First-principles data

Formula, System, Theory, Remark, Result
"free-standing Hf₀.₅Zr₀.₅O₂ slab (parent phase: monoclinic P21/c, orientation: (111), cation layers: 5)", "Hf and Zr in alternate planes, at +1.5% biaxial strain, bare", r2SCAN+rVV10, not checked against measurements, mean bond distance from surface O to its 2 nearest-neighbor cations 2.00 Å; average Bader charge of surface O_2c -1.26 e; mean bond distance from surface O to its 3 nearest-neighbor cations 2.16 Å; average Bader charge of surface O_3c -1.33 e; mean bond distance from surface O to its 4 nearest-neighbor cations 2.22 Å; average Bader charge of surface O_4c -1.35 e
the reaction HI* + O* → OH* + I* on Co/Si-terminated CoSi(100), -, harmonic transition-state theory on rev-vdW-DF2, this method missed its lab check on barriers, "lg(kf/s⁻¹) at 200 °C, site-normalised, unit coverages 10.3; lg(kf/s⁻¹) at 300 °C, site-normalised, unit coverages 10.7; lg(kf/s⁻¹) at 400 °C, site-normalised, unit coverages 11.0; log₁₀(k_−1/s⁻¹), reverse step, per site with θ = 1 for each reacting adsorbate, T = 300 °C 1.2"
FeB-type YPt, "r2SCAN structure, axes b < c < a", r²SCAN, -, "ballistic-limit conductance per cross-sectional area, current crossing the (001) plane 0.365 ×10¹⁵ S/m²; ballistic-limit conductance per cross-sectional area, current crossing the (100) plane 0.490 ×10¹⁵ S/m²; ballistic-limit conductance per cross-sectional area, current crossing the (010) plane 0.529 ×10¹⁵ S/m²; ballistic-limit conductance per cross-sectional area, current crossing the (110) plane 0.514 ×10¹⁵ S/m²; ballistic-limit conductance per cross-sectional area, current crossing the (101) plane 0.415 ×10¹⁵ S/m²; ballistic-limit conductance per cross-sectional area, current crossing the (011) plane 0.456 ×10¹⁵ S/m²"
electron-attachment-induced CF₃ loss from gas-phase Mg(CF₃)Cl giving MgCl⁻, -, B2GP-PLYP-D3(BJ)//ωB97X-D3(BJ), not checked against measurements, thermodynamic threshold energy at 0 K 1.21 eV
a-Al₂O₃/SnO(001) heterostructure, O atom (bonded to 2 Al at 1.69 to 1.74 Å with an angle of 143°; 2.0 Å into the amorphous Al2O3 from the interface) in a stack, PBEsol ΔSCF on HSE06+D3(BJ) geometries, atoms' shifts narrowly missed their lab check; one small model of the interface; includes this model's interface dipole, "O 1s core-level shift with respect to the mean binding energy in the SnO interior -0.02 eV; O 1s BE shift due to initial-state effects, relative to the average BE inside the SnO -1.60 eV; core-hole screening contribution to the O 1s shift with respect to the average line in the interior of the SnO 1.58 eV"
"aminated m-HfO₂(001) (3.8 bridging NH₂/nm², 3.8 bridging OH/nm²)", "etch step *Hf + *NH2 + HBr(g) → *Hf-Br + NH3(g) (HBr turning NH2 into NH3), 1.06 nm² cell", HSE06-D3(BJ)//r2SCAN+rVV10, "not checked against measurements; a better way to the gas may need less; the surface is metastable, as it has a lower form", product desorption energy 1.18 eV
zinc-blende GaAs, "diffusion of the Sn(Ga)-V(Ga) complex, path: the lowest for long-range travel, charge -2", r²SCAN, a rival form or path lies close; this method missed its lab check, migration energy Em at ΔV/V0 = -1.5% (hydrostatic) 2.176 eV; migration energy Em at ΔV/V0 = +1.5% (hydrostatic) 2.146 eV; lowest migration barrier over all orientations under -2% biaxial strain in the (001) plane 2.023 eV; lowest migration barrier over all orientations under +2% biaxial strain in the (001) plane 1.982 eV; minimum hopping barrier among orientations at ε = -1% under uniaxial stress σ ∥ [110] 2.112 eV; minimum hopping barrier among orientations at ε = +1% under uniaxial stress σ ∥ [110] 2.128 eV
OH-terminated amorphous SiO₂ (4.1 OH nm⁻²), "reaction O-H* + Ru(EtCp)(dmpd) → O-Ru(dmpd)* + EtCpH (Ru(EtCp)(dmpd) = (2,4-dimethylpentadienyl)(ethylcyclopentadienyl)ruthenium), 1.45 nm² cell, gas at 10 Pa", transition-state theory on HSE06-D3(BJ)//r2SCAN+rVV10, "r2SCAN+rVV10 missed its lab check on sticking probabilities; an approximate top, which may be no true saddle; one patch of a glass that a learned potential made; the saddle may be that of another motion; the slab has a lower form; with estimated vibrations", "base-10 logarithm of the per-site net rate in s⁻¹ at 150 °C, assuming no competing reactions -11.3; base-10 logarithm of the per-site net rate in s⁻¹ at 250 °C, assuming no competing reactions -8.0; base-10 logarithm of the per-site net rate in s⁻¹ at 350 °C, assuming no competing reactions -6.1; base-10 logarithm of the per-site net rate in s⁻¹ at 450 °C, assuming no competing reactions -4.9"
BH₂N(C(CH₃)(NCH(CH₃)₂))(CH(CH₃)₂)* → BHN(C(CH₃)(NCH(CH₃)₂))(CH(CH₃)₂)* + H* on Co(0001), -, rev-vdW-DF2, not checked against measurements, reaction energy for separately adsorbed reactants and products -0.04 eV
substitutional P on Si sites at the (131) twin boundary of C54-TiSi₂, "substituting for Si 0.4 Å from the boundary plane, one solute atom per 0.73 nm², with a the shortest axis and c the longest", r²SCAN, not checked against measurements, E_seg relative to a substitutional site in bulk TiSi₂ (negative if bound) -0.09 eV
bare W(110) surface, "Si atom (bonded to 2 N and 2 C) of intact adsorbed SiMe2(NMe2)2, coverage 0.88 per nm²", RPBE ΔSCF on r2SCAN+rVV10 geometries, "not checked against measurements; at best metastable, as a reacted form is lower; the hole is probably overscreened in this small cell", "core-level Si 2p3/2 binding-energy shift (relative to Si bonded to 2 N and 2 C in gaseous SiMe2(NMe2)2, after adding the adsorbate-free surface's work function) 0.82 eV"
tetragonal polymorph of HfO₂ (P42/nmc) with tin replacing 37.5% of the host cations, "stress-free, one quasi-random Hf20Sn12O64 cell", HSE, "the same calculation in r2SCAN+rVV10 missed its lab check; the tetragonal cell is distorted, and is tetragonal only on average; linear only in small fields", mean static k value at fixed strain 30.6; lowest principal static dielectric constant at constant strain 16.0; intermediate principal component of the static permittivity tensor (clamped) 34.5; largest principal static dielectric constant at fixed strain 41.2
O + Se system (two neutral atoms in free space), "lowest electronic state found, relative to the separate atoms", scalar-relativistic r2SCAN, not checked against measurements, interaction energy at a separation of 0.15 Å 9131.8 eV; interaction energy at a separation of 0.2 Å 5240.9 eV; interaction energy at a separation of 0.25 Å 3358.4 eV; interaction energy at a separation of 0.3 Å 2246.8 eV; interaction energy at a separation of 0.35 Å 1525.5 eV; interaction energy at a separation of 0.4 Å 1064.4 eV
CHC adlayer on the N-terminated ε-TaN(101̄1) surface, 1.12 nm² cell, r2SCAN+rVV10//rev-vdW-DF2, not checked against measurements, "mean formation energy per adsorbate at 0.9 per nm², against CH₄(g) and H₂(g) 2.04 eV; mean formation energy per adsorbate at 2.7 per nm², against CH₄(g) and H₂(g) 2.17 eV; mean formation energy per adsorbate at 3.6 per nm², against CH₄(g) and H₂(g) 2.14 eV; mean formation energy per adsorbate at 4.5 per nm², against CH₄(g) and H₂(g) 2.60 eV; mean formation energy per adsorbate at 5.4 per nm², against CH₄(g) and H₂(g) 2.91 eV; mean formation energy per adsorbate at 6.3 per nm², against CH₄(g) and H₂(g) 3.18 eV"
the gas-phase dissociative electron attachment e⁻ + Al(NH2) → Al⁻ + NH2, -, CCSD(T)//ωB97X-D3(BJ), not checked against measurements, thermodynamic threshold energy at 0 K 3.93 eV
perovskite CaTiO3 with 6 Hf for Ti in 8 formula units, "one quasi-random cell, stress-free, space group P1, pseudocubic axes a ≤ b ≤ c, single domain at 0 K and fixed strain", r2SCAN+rVV10 with PBEsol's Born charges and ε∞, "this method missed its lab check; the cell is polar, so this may be a frozen ferroelectric's response; r2SCAN+rVV10 overestimates undoped CaTiO3's permittivity", smallest principal value of the zero-frequency dielectric tensor 24.3; middle eigenvalue of ε_static 33.5; highest principal value of the static permittivity tensor 48.2
gaseous V(vinyl)Cl3⁺, "triplet, rearranged, cation of: trichloro(vinyl)vanadium", ωB97X-D3(BJ), -, minimum internuclear distance r_min(V–C) 2.331 Å; minimum internuclear distance r_min(V–Cl) 2.121 Å
gas-phase dissociative ionization e⁻ + GaMe(SiMe3) → Ga(SiMe3) + CH3⁺ + 2 e⁻, -, CCSD(T)//ωB97X-D3(BJ), not checked against measurements, thermodynamic threshold energy at 0 K 11.58 eV
reaction [Zn(C₂H₄NO₂)(H₂O)₄]⁺(aq) ⇌ [Zn(C₂H₄NO₂)(OH)(H₂O)₃](aq) + H⁺(aq), "ligand, in any protonation state: glycinate", ωB97M-V/SMD//B3LYP-D4 with 12 explicit outer waters, this method missed its lab check; the method's mean absolute error on like measurements is 1.6 log units, acid dissociation exponent at 25 °C 9.3; standard molar Gibbs energy of reaction at 25 °C 52.9 kJ mol⁻¹
bare Ru(0001), "band of the skeletal bend at C bonded to two C and N (mixed with the skeletal bend at CH bonded to two C and Ru; the 2nd highest in wavenumber of 3 such; one mode per cell) at the reacting site after the step aniline → NHPh* + H* (aniline dissociates at a bond to H), 1.0 nm² cell", rev-vdW-DF2, such values missed their lab check in r2SCAN+rVV10; the product may have lower forms, harmonic frequency 491 cm⁻¹
amorphous In-Ga-Zn oxide (In:Ga:Zn = 1:4:1), "O atom (neighbours Ga at 1.81 Å (which has 3 O), Ga at 1.93 Å (5 O), Zn at 2.07 Å (5 O), Ga at 2.28 Å (5 O); 3.01 Å from the defect) at an O vacancy (charge +1; the missing O was bonded to 2 Ga and 1 Zn; nearest metals Ga at 1.8 Å, Ga at 1.9 Å, Zn at 2.2 Å, Zn at 3.6 Å and Zn at 3.7 Å)", HSE06 on r2SCAN geometries, a learned potential made the glass; this form is never the stable one in HSE06, s-orbital spin population in the atom's PAW sphere 0.003 electrons; p-electron spin moment of the atom within its PAW sphere 0.047 electrons
an isolated pair of neutral Si and Ba atoms, "lowest electronic state found, relative to the separate atoms", scalar-relativistic r2SCAN, not checked against measurements, interaction energy at a separation of 0.25 Å 8177.1 eV; interaction energy at a separation of 0.3 Å 5445.4 eV; interaction energy at a separation of 0.35 Å 3716.1 eV; interaction energy at a separation of 0.4 Å 2598.7 eV; interaction energy at a separation of 0.45 Å 1881.2 eV; interaction energy at a separation of 0.5 Å 1407.4 eV
wurtzite Al0.67Sc0.33N with Y on 8.33% of the cation sites, "(0001) film at +3% biaxial strain, one quasi-random Al28Sc16Y4N48 cell", r2SCAN+rVV10, -, effective coordination number of aluminum 3.9; mean bond length at Al sites 1.935 Å; effective coordination number of scandium 4.2; mean bond length at Sc sites 2.120 Å; effective coordination number of yttrium 4.4; mean bond length at Y sites 2.252 Å
amorphous phase of In-Ga-Zn-O with 3:1:2 cation stoichiometry, "In atom (neighbours O at 2.14, 2.16, 2.17, 2.26 and 2.29 Å; H at 1.88 Å; nearest metal Zn at 3.18 Å; 1.88 Å from the defect) at an O vacancy holding two H (charge 0; as two H on metals; the missing O was bonded to 2 In and 1 Ga; nearest metals Ga at 1.8 Å, In at 2.1 Å, In at 2.4 Å, Ga at 3.4 Å and Zn at 3.5 Å)", HSE06 on r2SCAN geometries, "such values missed their lab check, which had only other elements; a learned potential made the glass", ¹¹⁵In nuclear quadrupole coupling constant (C_Q) 173 MHz; asymmetry parameter of the nuclear quadrupole interaction 0.60